Computed values

When the Mo-Cl pair (Mo on Cu's site and Cl on Cu's site) in copper (space group Fm3̄m) (4.56 Å pair in a 108-site cell, parent sites 4.37 Å apart, 2 host atoms common to both first shells) is calculated with PBEsol on rescaled r²SCAN geometries (remark: the same calculation in r2SCAN missed its lab check on indium's pairs in Cu and Ag), the binding energy (positive if they attract) is 0.106 eV.
When a pristine free-standing h-BN monolayer with one H atom on its surface is calculated with r²SCAN+rVV10 (remark: barely checked against measurements), the binding energy (at its deepest site, against the free atom, positive if bound) is 0.07 eV and the energy relative to ½ H2 (at its deepest site) is 2.26 eV.
We ran RPBE on r²SCAN+rVV10 geometries on Ta single atom on suspended monolayer h-BN with a single V_N defect (remark: the same calculation in r2SCAN+rVV10 missed its lab check; a lower state that displaces an atom of the sheet isn't counted) and found that its binding energy (at its deepest site, against the free atom, positive if bound) is 4.28 eV and its energy relative to an adatom on the pristine sheet (at its deepest site) is -4.18 eV.
We ran RPBE-D3(0) on r²SCAN+rVV10 geometries on Si/V_C-graphene (one Si atom, single vacancy, free-standing sheet) (remark: barely checked against measurements) and found that its binding energy (at its deepest site, against the free atom, positive if bound) is 7.97 eV.
We ran HSE06+rVV10 on r²SCAN+rVV10 geometries on one V atom on free-standing monolayer h-BN with a four-atom hole (one N and its three neighbours) (remark: the same calculation in r2SCAN+rVV10 missed its lab check) and found that its binding energy (at its deepest site, against the free atom, positive if bound) is 9.45 eV and its energy relative to an adatom on the pristine sheet (at its deepest site) is -8.90 eV.
We ran HSE06+rVV10 on r²SCAN+rVV10 geometries on single Zn atom on freestanding 1T-TiS₂ monolayer with two S vacancies at nearest sites on opposite faces (remark: the same calculation in r2SCAN+rVV10 missed its lab check; the empty opening is metastable) and found that its binding energy (at its deepest site, against the free atom, positive if bound) is 1.03 eV, its energy relative to the free atom (at the transition state for passing through) is -0.05 eV, its energy relative to an adatom on the pristine sheet (at its deepest site) is -0.33 eV and its energy relative to an adatom on the pristine sheet (at the transition state for passing through) is 0.65 eV.
We ran r²SCAN+rVV10 on one Ca atom on suspended graphene with a hexa-vacancy comprising one hexagonal ring (remark: this method missed its lab check) and found that its binding energy (at its deepest site, against the free atom, positive if bound) is 6.64 eV, its energy relative to bulk Ca (at its deepest site) is -4.40 eV and its energy relative to an adatom on the pristine sheet (at its deepest site) is -5.45 eV.
When Re on pristine free-standing 1L h-BN (single atom) is calculated with r²SCAN+rVV10 (remark: this method missed its lab check; a second code binds it more weakly), the binding energy (at its deepest site, against the free atom, positive if bound) is 0.22 eV and the energy relative to the free atom (at the transition state for passing through) is 4.54 eV.